{"formula": "Au2Ag7Ga2", "sg": "C2/m, no. 12", "xc": "PET-MAD-S 1.6 (machine-learned potential)", "atomic volume [Å^3/atom]": 18}
{"formula": "K2P3", "sg": "Fmmm, no. 69", "case": "neutral native phosphorus interstitial, 30-atom cell", "xc": "PBEsol", "remark": "doubtful", "net μ_spin per cell [μ_B]": 0.108, "maximum spin magnetic moment on a single atom [μ_B]": 0.013}
{"formula": "(100)-oriented LaPd6Te2 surface", "sg": "I4mm, no. 107", "case": "6.2 Å film", "xc": "PBEsol", "DOS near EF (about ±0.2 eV) [states/eV per atom]": 0.576}
{"formula": "Na2GeSe3", "sg": "P21/c", "case": "As substituting for Se (site 2 of 3), 1 in 24", "xc": "PBEsol", "net μ_spin per cell [μ_B]": 1, "maximum spin magnetic moment on a single atom [μ_B]": 0.351}
{"formula": "Cd3Se2Te", "sg": "Imm2", "case": "(010) surface, 19.8 Å film", "xc": "HISS", "calculated E_gap [eV]": 1.9}
{"formula": "ScURe4", "sg": "P63mc, no. 186", "xc": "PBEsol+SOC", "remark": "doubtful", "DOS near EF (about ±0.4 eV) [states/eV per atom]": 1.491, "maximum spin magnetic moment on a single atom [μ_B]": 0.388, "largest absolute orbital contribution to an atom's magnetic moment [μ_B]": 0.583}
{"formula": "MgTe", "sg": "Cmc21, no. 36", "xc": "r2SCAN", "effective mass of electrons [m_0]": 0.19}
{"formula": "SnTe2", "sg": "P-3m1, no. 164", "case": "neutral native tellurium interstitial, 27-atom cell", "xc": "MS0", "remark": "doubtful: the cell, or its vacuum, may be too small for this result", "DOS near EF (about ±0.4 eV) [states/eV per atom]": 0.519}
{"formula": "Sc2V2As3PO16", "sg": "Cm, no. 8", "xc": "PET-OMat-S (machine-learned potential)", "shear modulus (VRH average) [GPa]": 50.92, "VRH Young's modulus [GPa]": 127.2, "ω_max(Γ) of the simulation cell [cm-1]": 1048, "mixing enthalpy with respect to C2/m ScVP2O8 and C2/m ScVAs2O8 [meV per atom]": 5.273, "VRH Poisson's ratio": 0.249, "polycrystalline longitudinal sound velocity [km s⁻¹]": 6.250}
{"formula": "Nb4NiInC2", "sg": "P-6m2, no. 187", "xc": "PBEsol", "elastic constant C33 [GPa]": 313.2, "elastic constant C44 [GPa]": 64.28, "VRH Poisson's ratio": 0.319, "polycrystalline longitudinal sound velocity [km s⁻¹]": 6.087, "vt (polycrystal) [km s⁻¹]": 3.136, "Debye temperature ΘD from the average sound velocity [K]": 431.1}
{"formula": "(001)-oriented HfGe surface", "sg": "Fm-3m, no. 225", "case": "16.1 Å film", "xc": "WC", "remark": "doubtful: it includes the strain energy of another functional's geometry", "surface energy [J/m2]": 1.1}
{"formula": "CsLiTlBi", "sg": "R3m", "case": "Ge substituting for Bi, 1 in 8", "xc": "r2SCAN", "energy of substitution [eV]": 1.4}